Simulation summary

LAK on r2SCAN geometries gives an O atom (bonded to 3 In; 2.52 Å from the defect) at interstitial H (charge +1; as a hydroxyl; nearest metals In at 2.4 Å, In at 2.6 Å, In at 2.6 Å, In at 2.8 Å and In at 2.9 Å) in non-crystalline In-Ga oxide of metal composition In:Ga = 3:1 (remark: such values missed their lab check; a learned potential made the glass) a NQCC C_Q for ¹⁷O of 4.93 MHz. LAK on r2SCAN geometries predicts that an O atom (bonded to 3 Ga; 3.66 Å from the defect) at interstitial H (charge -1; as a hydroxyl; nearest metals Ga at 2.3 Å, Zn at 2.5 Å, Ga at 2.7 Å, Zn at 2.8 Å and Ga at 2.9 Å) in non-crystalline Ga-Zn oxide of metal composition Ga:Zn = 2:1 (remark: such values missed their lab check; a learned potential made the glass; metals trap two of the electrons) has a NQCC C_Q for ¹⁷O of 3.50 MHz. LAK on r2SCAN geometries gives an O atom (bonded to 3 Ga; 2.88 Å from the defect) at an O vacancy with one H 4.0 Å away (charge +1; as H on metal; the missing O was bonded to 3 Ga; the metals nearest to the vacant site are Ga at 1.7 Å, Ga at 2.1 Å, Ga at 2.4 Å, Ga at 3.0 Å and Ga at 3.4 Å) in non-crystalline Ga-Zn oxide of metal composition Ga:Zn = 5:1 (remark: such values missed their lab check; a learned potential made the glass; includes a lasting rearrangement of the glass) a NQCC C_Q for ¹⁷O of 5.21 MHz. HSE06 on r2SCAN geometries gives an O atom (bonded to 2 Ga and 1 Zn at 1.80 to 1.96 Å) in amorphous Ga-Zn oxide (Ga:Zn = 1:2) (defect-free, quenched sample 7) (remark: such values missed their lab check; a learned potential made the glass) a NQCC C_Q for ¹⁷O of 5.59 MHz. LAK on r2SCAN geometries gives an O atom (bonded to 4 Zn; 3.14 Å from the defect) at interstitial H (charge +1; as a hydroxyl; nearest metals Zn at 2.3 Å, Zn at 2.3 Å, Zn at 2.6 Å, Zn at 2.6 Å and Zn at 2.7 Å) in non-crystalline In-Zn oxide of metal composition In:Zn = 1:5 (remark: such values missed their lab check; a learned potential made the glass) a NQCC C_Q for ¹⁷O of 3.02 MHz. r2SCAN meta-GGA predicts that an O atom (bonded to 2 In and 1 Ga; 2.36 Å from the defect) at interstitial H (charge +1; as a hydroxyl; nearest metals In at 2.6 Å, In at 2.6 Å, In at 2.6 Å, Ga at 2.7 Å and In at 2.8 Å) in non-crystalline In–Ga–Zn oxide with [In]:[Ga]:[Zn] = 3:1:1 (remark: such values missed their lab check; a learned potential made the glass; includes a lasting rearrangement of the glass) has a NQCC C_Q for ¹⁷O of 3.96 MHz and an EFG asymmetry parameter η of 0.37. r2SCAN meta-GGA gives an O atom (bonded to 4 Zn; 3.11 Å from the defect) at interstitial H (charge +1; as a hydroxyl; nearest metals Zn at 2.2 Å, Zn at 2.5 Å, In at 2.7 Å, In at 2.8 Å and Zn at 2.8 Å) in non-crystalline In-Zn oxide of metal composition In:Zn = 1:3 (remark: such values missed their lab check; a learned potential made the glass) a NQCC C_Q for ¹⁷O of 2.00 MHz and an EFG asymmetry parameter η of 0.45. LAK on r2SCAN geometries gives an O atom (bonded to 1 In, 1 Ga and 1 Zn; 3.13 Å from the defect) at an O vacancy (charge 0; the missing O was bonded to 1 Ga and 3 Zn; nearest metals Ga at 1.4 Å, Zn at 1.7 Å, Zn at 1.7 Å, Zn at 2.3 Å and Zn at 3.3 Å) in non-crystalline In–Ga–Zn oxide with [In]:[Ga]:[Zn] = 1:1:2 (remark: such values missed their lab check; a learned potential made the glass) a NQCC C_Q for ¹⁷O of 3.72 MHz. LAK on r2SCAN geometries predicts that an O atom (bonded to 1 In, 1 Ga and 2 Zn; 2.47 Å from the defect) at an O vacancy holding one H (charge -1; as H on metal; the missing O was bonded to 1 Ga and 3 Zn; nearest metals Zn at 1.6 Å, Zn at 1.8 Å, Ga at 1.9 Å, Zn at 2.0 Å and In at 3.4 Å) in amorphous InGaZnO4 (remark: such values missed their lab check; a learned potential made the glass; metals trap two of the electrons, and in HSE06 such forms are almost never as stable as charge +1) has a NQCC C_Q for ¹⁷O of -2.19 MHz. HSE06 on r2SCAN geometries predicts that an O atom (bonded to 1 In, 1 Ga and 1 Zn; 3.36 Å from the defect) at interstitial H (charge +1; as a hydroxyl; nearest metals Ga at 2.3 Å, In at 2.8 Å, Ga at 3.0 Å, Zn at 3.1 Å and Ga at 3.2 Å) in non-crystalline In–Ga–Zn oxide with [In]:[Ga]:[Zn] = 1:4:1 (remark: such values missed their lab check; a learned potential made the glass; includes a lasting rearrangement of the glass) has a NQCC C_Q for ¹⁷O of 4.51 MHz. HSE06 on r2SCAN geometries predicts that an O atom (bonded to 3 In and 1 Ga at 1.87 to 2.56 Å) in amorphous In-Ga-Zn oxide (In:Ga:Zn = 10:1:1) (defect-free, quenched sample 6) (remark: such values missed their lab check; a learned potential made the glass) has a NQCC C_Q for ¹⁷O of 3.57 MHz. HSE06 on r2SCAN geometries gives an O atom (bonded to 3 Ga; 2.56 Å from the defect) at an O vacancy (charge 0; the missing O was bonded to 3 Ga; nearest metals Ga at 1.7 Å, Ga at 1.7 Å, Ga at 2.1 Å, Ga at 3.1 Å and Ga at 3.2 Å) in amorphous Ga2O3 (remark: such values missed their lab check; a learned potential made the glass) a NQCC C_Q for ¹⁷O of 5.64 MHz. LAK on r2SCAN geometries predicts that an O atom (bonded to 3 In; to 4 In without the defect; 1.86 Å from the defect) at an O vacancy (charge +2; the missing O was bonded to 4 In; nearest metals In at 2.0 Å, In at 2.3 Å, In at 2.3 Å, In at 2.4 Å and Ga at 3.8 Å) in non-crystalline In–Ga–Zn oxide with [In]:[Ga]:[Zn] = 2:3:1 (remark: such values missed their lab check; a learned potential made the glass; includes a lasting rearrangement of the glass) has a NQCC C_Q for ¹⁷O of 5.92 MHz. r2SCAN meta-GGA gives an O atom (bonded to 3 In and 1 Ga; 3.88 Å from the defect) at interstitial H (charge -1; as a hydroxyl; nearest metals In at 2.4 Å, Ga at 2.5 Å, In at 2.8 Å, In at 2.8 Å and In at 3.2 Å) in non-crystalline In–Ga–Zn oxide with [In]:[Ga]:[Zn] = 2:1:1 (remark: such values missed their lab check; a learned potential made the glass; it may ionize in a larger cell; metals trap two of the electrons, and in HSE06 such forms are almost never as stable as charge +1; includes a lasting rearrangement of the glass; the sign means little, as η is near 1) a NQCC C_Q for ¹⁷O of 2.22 MHz and an EFG asymmetry parameter η of 0.98. r2SCAN meta-GGA predicts that an O atom (bonded to 2 Ga and 2 Zn at 1.85 to 2.35 Å) in amorphous Ga-Zn oxide (Ga:Zn = 1:5) (defect-free, quenched sample 4) (remark: such values missed their lab check; a learned potential made the glass; the sign means little, as η is near 1) has a NQCC C_Q for ¹⁷O of -4.05 MHz and an EFG asymmetry parameter η of 0.98. HSE06 on r2SCAN geometries gives an O atom (bonded to 1 In and 2 Ga at 1.85 to 2.13 Å) in non-crystalline In–Ga–Zn oxide with [In]:[Ga]:[Zn] = 1:2:1 (undefected host, quenched structure no. 7) (remark: such values missed their lab check; a learned potential made the glass) a NQCC C_Q for ¹⁷O of 4.64 MHz. HSE06 on r2SCAN geometries predicts that an O atom (bonded to 1 In and 3 Ga; 2.66 Å from the defect) at an O vacancy holding two H (charge +2; as one H on metal and a hydroxyl; the missing O was bonded to 1 In and 2 Ga; nearest metals Ga at 2.0 Å, Ga at 2.1 Å, In at 2.4 Å, In at 3.0 Å and Ga at 3.7 Å) in non-crystalline In-Ga oxide of metal composition In:Ga = 2:1 (remark: such values missed their lab check; a learned potential made the glass) has a NQCC C_Q for ¹⁷O of 2.25 MHz. r2SCAN meta-GGA gives an O atom (bonded to 1 Ga and 3 Zn at 1.90 to 2.03 Å) in non-crystalline Ga-Zn oxide of metal composition Ga:Zn = 1:1 (undefected host, quenched structure no. 7) (remark: such values missed their lab check; a learned potential made the glass) a NQCC C_Q for ¹⁷O of -2.60 MHz and an EFG asymmetry parameter η of 0.79. r2SCAN meta-GGA gives an O atom (bonded to 2 Ga and 2 Zn at 1.89 to 2.18 Å) in non-crystalline In–Ga–Zn oxide with [In]:[Ga]:[Zn] = 1:3:6 (undefected host, quenched structure no. 6) (remark: such values missed their lab check; a learned potential made the glass) a NQCC C_Q for ¹⁷O of -1.68 MHz and an EFG asymmetry parameter η of 0.47. HSE06 on r2SCAN geometries predicts that an O atom (bonded to 4 In; 2.97 Å from the defect) at interstitial H (charge -1; as a hydroxyl; nearest metals In at 2.5 Å, In at 2.6 Å, In at 2.7 Å, In at 2.9 Å and In at 3.0 Å) in amorphous In2O3 (remark: such values missed their lab check; a learned potential made the glass; it may ionize in a larger cell; metals trap two of the electrons, and in HSE06 such forms are almost never as stable as charge +1) has a NQCC C_Q for ¹⁷O of -1.36 MHz. r2SCAN meta-GGA predicts that an O atom (bonded to 3 Ga; 3.23 Å from the defect) at an O vacancy (charge +2; the missing O was bonded to 1 In and 2 Ga; nearest metals Ga at 2.1 Å, In at 2.3 Å, Ga at 3.1 Å, Ga at 3.5 Å and In at 3.6 Å) in non-crystalline In-Ga oxide of metal composition In:Ga = 1:5 (remark: such values missed their lab check; a learned potential made the glass) has a NQCC C_Q for ¹⁷O of 5.09 MHz and an EFG asymmetry parameter η of 0.35. r2SCAN meta-GGA gives an O atom (bonded to 1 In and 2 Ga at 1.85 to 2.27 Å) in non-crystalline In–Ga–Zn oxide with [In]:[Ga]:[Zn] = 3:2:1 (undefected host, quenched structure no. 7) (remark: such values missed their lab check; a learned potential made the glass) a NQCC C_Q for ¹⁷O of 2.87 MHz and an EFG asymmetry parameter η of 0.57. r2SCAN meta-GGA predicts that an O atom (bonded to 2 In and 1 Zn; 3.96 Å from the defect) at an O vacancy holding two H (charge 0; as two H on metals; the missing O was bonded to 2 In and 2 Zn; nearest metals In at 2.1 Å, Zn at 2.3 Å, In at 2.4 Å, Zn at 2.6 Å and Zn at 3.7 Å) in amorphous In-Ga-Zn oxide (In:Ga:Zn = 5:1:3) (remark: such values missed their lab check; a learned potential made the glass) has a NQCC C_Q for ¹⁷O of 5.21 MHz and an EFG asymmetry parameter η of 0.44. HSE06 on r2SCAN geometries gives an O atom (bonded to 1 In and 2 Ga at 1.88 to 2.27 Å) in amorphous In-Ga oxide (In:Ga = 1:1) (defect-free, quenched sample 7) (remark: such values missed their lab check; a learned potential made the glass) a NQCC C_Q for ¹⁷O of 6.94 MHz.